Calculated properties

When LiTaIrAl [F-43m] ((001) in-plane biaxial strain of +1.5%) is calculated with HSE06 hybrid DFT, the theoretical VBM–CBM gap is 0.95 eV. We ran rVV10 on Pt2Si2S5O [Cm] and found that its E_form is -0.79 eV atom⁻¹. We ran r2SCAN meta-GGA on TaO2F [Imma] and found that its E_form is -3.24 eV atom⁻¹. When Cd3Hg2Se5 [I-4m2] (-1% axial strain in the [100] direction) is calculated with MACE-MPA-0+D3(BJ) (machine-learned potential) (remark: without LO-TO splitting), the highest phonon wavenumber at q = 0 (without LO–TO splitting) is 189 cm^-1. When RbHgScF6 [P312] (-2.4% uniaxial strain along [11-20]) is calculated with DFT (PBEsol), the strain-induced change in total energy is 0.867 meV atom⁻¹ and the stress along the uniaxial loading direction (positive for tension) is -0.575 GPa. We ran HISS on Cd5SSe4 [I-4] and found that its theoretical VBM–CBM gap is 1.98 eV. We ran r2SCAN meta-GGA on Ba2MgAl2O6 [R-3m] and found that its effective mass of electrons is 0.41 mₑ. We ran HSE06+D3(BJ) on Nb3Te2 [I4/mmm] (-1% biaxial strain in the (001) plane) and found that its theoretical VBM–CBM gap is 0.00 eV. When TiNb2Si2C5 [P3m1] is calculated with HSE06 hybrid DFT, the wavenumber of the lowest-lying optical phonon at the Brillouin zone centre (negative if imaginary) is 58.35 cm^-1. We ran HSEsol+SOC on ZrRh2Zn [Fm-3m] (on the lattice of TiRh2Zn) and found that its theoretical VBM–CBM gap is 0.00 eV. We ran MS-B86bl on ZrCoNiZn [F-43m] and found that its average DOS within approximately ±0.2 eV of the Fermi level is 0.840 states/eV per atom and its average Fermi velocity is 2.987 10⁵ m/s. We ran r2SCAN+SOC on stannite Cu2HgGeS4 [I-42m] (remark: doubtful: it includes the strain energy of another functional's geometry) and found that its E_form is -0.40 eV atom⁻¹. When Ti3Ru [Fm-3m] is calculated with MACE-MPA-0 (machine-learned potential), the elastic stiffness c11 is 234.8 GPa, the elastic stiffness c12 is 101.6 GPa and the elastic stiffness c44 is -4.79 GPa. We ran HSE06 hybrid DFT on Cs2CaS2 [Ibam] and found that its V/N is 38.4 Å3/atom. We ran v2-sregTM on In2NAs [P-4m2] and found that its average DOS within approximately ±0.2 eV of the Fermi level is 0.166 states/eV per atom and its average Fermi velocity is 2.684 10⁵ m/s. When KBrCl2 [P6_3/mmc] is calculated with r2SCAN meta-GGA, the effective mass of electrons is 1.16 mₑ. We ran DFT (PBEsol) on ScZrNi2 [P4/mmm] (cell parameters taken from ScZrRu2) and found that its average DOS within approximately ±0.2 eV of the Fermi level is 0.983 states/eV per atom, its average Fermi velocity is 3.766 10⁵ m/s, its intraband plasma frequency ωp (isotropic average) is 5.253 eV, its ab-plane unscreened plasma frequency is 5.329 eV, its c-axis Drude plasma frequency is 5.097 eV and its directionally averaged resistivity–mean free path product is 7.809 10⁻¹⁶ Ω m². We ran MS-PBEl on CaPbTe2 [P4/mmm] and found that its effective mass of electrons is 0.13 mₑ. When V3Nb3Pt2 [Pmm2] is calculated with r2SCAN+D3(BJ)-ATM, the V/N is 15.5 Å3/atom. When Ti2Hf3CN4 [P-6m2] is calculated with DFT (PBEsol), the wavenumber of the lowest-lying optical phonon at the Brillouin zone centre (negative if imaginary) is 42.17 cm^-1. When Ti2As [P4/nmm] (cell parameters taken from Sc2As) is calculated with HSE06 hybrid DFT, the theoretical VBM–CBM gap is 0.00 eV. We ran HSE06 hybrid DFT on SrMgPtGe2 [I-4m2] (+2.25% biaxial strain in the (001) plane, other dimensions held) and found that its wavenumber of the lowest-lying optical phonon at the Brillouin zone centre (negative if imaginary) is 62.21 cm^-1. When Sc2S2Te [Immm] is calculated with DFT (PBEsol), the effective mass of electrons is 0.50 mₑ. When Sc2Rh3Ge [R-3m] is calculated with MACE-MPA-0 (machine-learned potential), the V/N is 16.6 Å3/atom.